According to r²SCAN, Ga₂ZnAg₄ (space group Immm, No. 71) has a D(EF) of 0.25 per eV per atom.